Calculated properties

1. Si, carbon-nitrogen pair (C_Si–N_Si), charge 0, spin 1/2, about C3v symmetry, nucleus: Si with 1 C at 1.90 Å and 3 Si at 2.38 to 2.41 Å, 1.9 Å from the atom with the most spin, mean of 3 alike: PBEsol on HSE06 geometries (remark: sensitive to the k-mesh; rough, as it's sensitive to the k-mesh; the isotropic part lacks core polarization) isotropic ²⁹Si hyperfine coupling a 7.98 MHz, axial ²⁹Si hyperfine coupling b (A∥ = a + 2b) -0.52 MHz